{"formula": "Al₂LiS₃I", "sg": "Cm", "xc": "DFT-PBEsol", "K_0 [GPa]": 31}
{"formula": "ScAsO3", "sg": "R3m", "xc": "SevenNet-0+D3(BJ) (machine-learned potential)", "K_0 [GPa]": 89}
{"formula": "Pb₂HgCl₄", "sg": "C2/m", "xc": "PET-OMAD-S (machine-learned potential)", "K_0 [GPa]": 9}
{"formula": "Pd₂P", "sg": "Fm3̄m", "xc": "PET-OMAD-S (machine-learned potential)", "K_0 [GPa]": 182}
{"formula": "HfSnS4", "sg": "C2/m", "xc": "rVV10", "K_0 [GPa]": 37}
{"formula": "AuSc₂Mg", "sg": "P4/mmm", "xc": "DFT-HSE06", "K_0 [GPa]": 72}
{"formula": "Pt₄SO₃", "sg": "I4̄2m", "xc": "PET-OMAD-S (machine-learned potential)", "K_0 [GPa]": 168}
{"formula": "Zn₃V", "sg": "P6₃/mmc", "xc": "PET-OMat-S (machine-learned potential)", "K_0 [GPa]": 115}
{"formula": "CaPdNiP2", "sg": "I-4m2", "xc": "DFT-PBEsol", "K_0 [GPa]": 129}
{"formula": "IrNiCo₂Zr₂", "sg": "C2/m", "xc": "SevenNet-0 (machine-learned potential)", "K_0 [GPa]": 172}
{"formula": "AlAgMo₃Nb₃", "sg": "R3", "xc": "MACE-MPA-0 (machine-learned potential)", "K_0 [GPa]": 167}
{"formula": "In₂PdHf", "sg": "P4/mmm", "xc": "PET-MAD-S 1.6 (machine-learned potential)", "K_0 [GPa]": 99}
{"formula": "MgWSe4", "sg": "P2/c", "xc": "PET-OMat-S (machine-learned potential)", "K_0 [GPa]": 49}
{"formula": "ZrPdSi", "sg": "Pnma", "xc": "DFT-PBEsol", "K_0 [GPa]": 177}
{"formula": "NaMg2InS4", "sg": "I-42m", "xc": "DFT-PBEsol", "K_0 [GPa]": 47}
{"formula": "TiVTa2C4", "sg": "P2/m", "xc": "PET-MAD-S 1.6 (machine-learned potential)", "K_0 [GPa]": 236}
{"formula": "Ni₂PtCoN", "sg": "P4/mmm", "xc": "DFT-PBEsol", "remark": "not the ground state", "K_0 [GPa]": 256}
{"formula": "CsRbTe", "sg": "F-43m", "xc": "DFT-HSE06", "K_0 [GPa]": 11}
{"formula": "AuTi₃N", "sg": "P6₃/mmc", "xc": "DFT-PBEsol", "K_0 [GPa]": 171}
{"formula": "RuTi₃", "sg": "Cmcm", "xc": "PET-MAD-S 1.6 (machine-learned potential)", "K_0 [GPa]": 142}
{"formula": "ScAl2F9", "sg": "P-3m1", "xc": "SevenNet-l3i5 (machine-learned potential)", "K_0 [GPa]": 110}
{"formula": "Zr2TiS3H3I3", "sg": "Cm", "xc": "rVV10", "K_0 [GPa]": 46}
{"formula": "ScEu₄Ba", "sg": "P4/mmm", "xc": "DFT-r2SCAN", "K_0 [GPa]": 15}
{"formula": "Zn₄SSe₂Te", "sg": "Pmm2", "xc": "PET-OMAD-S (machine-learned potential)", "K_0 [GPa]": 61}